Calculated properties

According to a mean-field microkinetic model on optB88-vdW//rev-vdW-DF2 (worse than guessing on published processes), thermal ALD of NiSi on Ni/Si-terminated NiSi(111) from Ni(EtCp)2, then SiH2I2 (doses: 10 Pa for 2 s then 100 Pa for 10 s, with 5 s purges) (remark: this model missed its lab check; growth from the precursor alone may be false; the model has no sink for the precursor's carbon, so any that stays limits growth; some by-products' volatility is assumed; unlimited, CVD-like growth from an endless supply of gas, off the film's composition, with solid C favoured; not yet steady) has a net Ni deposition per ALD cycle at 300 °C of 0.27 atoms/nm² and a net Si deposition per ALD cycle at 300 °C of 0.096 atoms/nm².